Computed values

* rutile GeO2, As on the Ge site adjacent to a Ge-site vacancy, charge -2, spin 1/2, about C1 symmetry: HSE06 total spin-up minus spin-down population of the As atoms 0.00 electrons, total spin-up minus spin-down population of the Ge atoms -0.02 electrons, total spin-up minus spin-down population of the O atoms 1.02 electrons
* GaAs, Ga-on-As antisite defect adjacent to S on the As site, charge +1, spin 1, about Cs symmetry: HSE06 (remark: the ground state is unsure) total spin-up minus spin-down population of the As atoms 0.77 electrons, total spin-up minus spin-down population of the Ga atoms 1.23 electrons, total spin-up minus spin-down population of the S atoms 0.00 electrons
* wurtzite GaN (space group P63mc), As on N's site next to Mn on Ga's site, charge +2, spin 1, about C3v symmetry: DD-PBE0 on HSE06 geometries total spin-up minus spin-down population of the As atoms -0.12 electrons, total spin-up minus spin-down population of the Ga atoms 0.08 electrons, total spin-up minus spin-down population of the Mn atoms 2.28 electrons, total spin-up minus spin-down population of the N atoms -0.24 electrons